DFT results

With optB88-vdW//rev-vdW-DF2, we obtain for the reaction CH3NC(CH3)O* → CH3C(O)NCH2* + H* on Ru(0001) (remark: the same calculation in rev-vdW-DF2 missed its lab check) a barrier height from the adsorbed reactant to the transition state of 0.61 eV. Calculations on the reaction PF2* → PF* + F* on Rh(211) with optB88-vdW//rev-vdW-DF2 (remark: the same calculation in rev-vdW-DF2 missed its lab check) yield a barrier height from the adsorbed reactant to the transition state of 0.50 eV. Calculations on the reaction C2* → 2 C* on Al-terminated γ-TiAl(110) with optB88-vdW//rev-vdW-DF2 (remark: the same calculation in rev-vdW-DF2 missed its lab check; the saddle has no imaginary mode on a rigid slab; the surface itself rearranges; the barrier may be too low, as DFT didn't follow the whole path) yield a barrier height from the adsorbed reactant to the transition state of 0.87 eV. Calculations on Ta(NH)F* dissociation to Ta(NH)* + F* over ε-TaN(10-11) with N termination with r2SCAN+rVV10//rev-vdW-DF2 (remark: the same calculation in rev-vdW-DF2 missed its lab check) yield a barrier height from the adsorbed reactant to the transition state of 1.07 eV. With optB88-vdW//rev-vdW-DF2, we obtain for the dissociation of adsorbed BH2Br into adsorbed BHBr and H on Mo(110) (remark: the same calculation in rev-vdW-DF2 missed its lab check) a barrier height from the adsorbed reactant to the transition state of 0.58 eV and an Ea,app (from the gas-phase reactant) of -2.24 eV. With optB88-vdW//rev-vdW-DF2, we obtain for AlH2(N(CH3)3)* decomposition to AlH2* and N(CH3)3* over Ir(111) (remark: the same calculation in rev-vdW-DF2 missed its lab check) a barrier height from the adsorbed reactant to the transition state of 1.46 eV. With r2SCAN+rVV10//rev-vdW-DF2, we obtain for the elementary step SiF2CH3* + * → CH3* + SiF2* on Si-terminated NbSi2(10-12) (remark: the same calculation in rev-vdW-DF2 missed its lab check) a barrier height from the adsorbed reactant to the transition state of 0.94 eV. Calculations on CH3CCHCCH* → CH3CCHC* + CH* on Ni/Si-terminated NiSi(111) with optB88-vdW//rev-vdW-DF2 (remark: the same calculation in rev-vdW-DF2 missed its lab check) yield a barrier height from the adsorbed reactant to the transition state of 1.66 eV. Calculations on the reaction SiCl3F* → SiCl2F* + Cl* on Si-terminated NiSi2(111) with rev-vdW-DF2 (remark: this method missed its lab check) yield a barrier height from the adsorbed reactant to the transition state of 0.74 eV and an Ea,app (from the gas-phase reactant) of 0.35 eV. With RPBE//rev-vdW-DF2, we obtain for the reaction Me-amd* → CH3CNCH3* + CH3N* on Al-terminated RuAl(100) (Me-amd: N,N'-dimethylacetamidinate) a barrier height from the adsorbed reactant to the transition state of 1.40 eV. With r2SCAN+rVV10//rev-vdW-DF2, we obtain for the reaction Mo(N(CH3)2)2(NH2)* → Mo(N(CH3)2)(NH2)* + N(CH3)2* on Mo/N-terminated β-Mo2N(001) (remark: the same calculation in rev-vdW-DF2 missed its lab check) a barrier height from the adsorbed reactant to the transition state of 0.41 eV. With optB88-vdW//rev-vdW-DF2, we obtain for the reaction Ti(CH3CH(CH3)O)2* → Ti(CH3CH(CH3)O)(CH3C(CH3)O)* + H* on Al-terminated Al3Ti(110) (remark: the same calculation in rev-vdW-DF2 missed its lab check; the barrier may be too low, as DFT didn't follow the whole path) a barrier height from the adsorbed reactant to the transition state of 0.94 eV. Calculations on the elementary step CH3I* + * → CH3* + I* on θ-CuAl2(001) with Al termination with RPBE//rev-vdW-DF2 yield a barrier height from the adsorbed reactant to the transition state of 0.71 eV and an Ea,app (from the gas-phase reactant) of 0.62 eV. Calculations on the reaction Ru(cyclo[CCHCHCHCHCH])* → Ru* + cyclo[CCHCHCHCHCH]* on Ru/Si-terminated CsCl-type RuSi(110) with RPBE//rev-vdW-DF2 yield a barrier height from the adsorbed reactant to the transition state of 1.40 eV. With rev-vdW-DF2, we obtain for *SiCl3 → *SiCl2 + *Cl on TaSi2(10-12) (Si-terminated) (remark: this method missed its lab check) a barrier height from the adsorbed reactant to the transition state of 0.21 eV. Calculations on the surface dissociation step SiC(ad) → C(ad) + Si(ad) on Al3Sc(111), Al/Sc termination with RPBE//rev-vdW-DF2 yield a barrier height from the adsorbed reactant to the transition state of 0.78 eV. With RPBE//rev-vdW-DF2, we obtain for MoF4* → MoF3* + F* on the Si-terminated (10-11) surface of hexagonal MoSi2 (remark: the surface itself rearranges; the top lies below the separated reactants or products) a barrier height from the adsorbed reactant to the transition state of -0.03 eV. With RPBE//rev-vdW-DF2, we obtain for the reaction CH* → C* + H* on Si-terminated tetragonal WSi2(112) (remark: the surface itself rearranges) a barrier height from the adsorbed reactant to the transition state of 1.91 eV. With RPBE//rev-vdW-DF2, we obtain for the dissociation of adsorbed N2O into adsorbed N2 and O on Cu(111) (remark: the saddle is mainly another motion than the bond's breaking) a barrier height from the adsorbed reactant to the transition state of 0.76 eV and an Ea,app (from the gas-phase reactant) of 0.86 eV. With rev-vdW-DF2, we obtain for the elementary step C2H2* → 2CH* on CoAl(110) (Al/Co-terminated) (remark: this method missed its lab check) a barrier height from the adsorbed reactant to the transition state of 1.62 eV and an Ea,app (from the gas-phase reactant) of -1.44 eV. With rev-vdW-DF2, we obtain for the elementary step SiHN(CH3)2* + * → N(CH3)2* + SiH* on Si-terminated Mo3Si(110) (remark: this method missed its lab check) a barrier height from the adsorbed reactant to the transition state of 0.55 eV. With r2SCAN+rVV10//rev-vdW-DF2, we obtain for SiCl(ads) → Cl(ads) + Si(ads) on CoSi(100) (Co/Si termination) (remark: the same calculation in rev-vdW-DF2 missed its lab check; the slab's lower magnetic state isn't used) a barrier height from the adsorbed reactant to the transition state of 0.10 eV. Calculations on Al(CH2CHCH2)(C2H5)2* → Al(CH2CHCH2)(C2H5)* + C2H5* on Al/Ni-terminated NiAl(110) with RPBE//rev-vdW-DF2 (remark: the reactant is unbound in this method, so this means little) yield a barrier height from the adsorbed reactant to the transition state of 0.42 eV. With r2SCAN+rVV10//rev-vdW-DF2, we obtain for the reaction SiH2Cl* → SiHCl* + H* on Si-terminated C49-TiSi2(021) (axes a < c < b) (remark: the same calculation in rev-vdW-DF2 missed its lab check; the barrier may be too low, as DFT didn't follow the whole path) a barrier height from the adsorbed reactant to the transition state of 0.63 eV. With RPBE//rev-vdW-DF2, we obtain for the reaction I2* → 2 I* on Si-terminated IrSi(011) (axes b < a < c) (remark: the saddle is mainly another motion than the bond's breaking) a barrier height from the adsorbed reactant to the transition state of 0.11 eV and an Ea,app (from the gas-phase reactant) of -0.46 eV. With RPBE//rev-vdW-DF2, we obtain for the surface reaction SiCl3OC(CH3)(CHC(CH3)(O))(ads) → acac(ads) + SiCl3(ads) on PtSi(011) with Si termination (lattice parameters b < a < c) (acac: acetylacetonate) (remark: a lower, chelated state may have been missed; only an estimate, as no saddle converged) a barrier height from the adsorbed reactant to the transition state of 1.46 eV. With rev-vdW-DF2, we obtain for the reaction MoCl3* → MoCl2* + Cl* on Si-terminated Mo5Si3(110) (remark: this method missed its lab check) a barrier height from the adsorbed reactant to the transition state of 0.62 eV. Calculations on SiCH3(ads) → CH3(ads) + Si(ads) on Si-terminated CoSi2(111) with rev-vdW-DF2 (remark: this method missed its lab check) yield a barrier height from the adsorbed reactant to the transition state of 1.54 eV. With RPBE//rev-vdW-DF2, we obtain for the reaction HfI* → Hf* + I* on Si-terminated HfSi(210) (axes b < c < a) (remark: the top lies below the separated reactants or products) a barrier height from the adsorbed reactant to the transition state of 0.91 eV.